DFT results

Calculations on BaMgSr2Te4 [P-1] with DFT-HSE06 yield a heat of formation of -1.66 eV/atom.